{"formula": "one HF molecule on free-standing monolayer h-BN with a ten-atom hole (two fused rings) whose 8 rim atoms each carry one H", "case": "the relaxed defect's two sides differ, and one is called the upper, at the transition state for passing through", "xc": "r2SCAN+rVV10", "F-H bond length in the molecule [Å]": 0.943, "aperture widening (avg. in-plane shift of nearest atoms away from guest) [Å]": 0.02, "largest shift in position of a sheet atom [Å]": 0.54, "energy penalty for distortion of the host sheet [eV]": 0.03, "magnetic moment from the integrated net spin density [μ_B]": 0.00}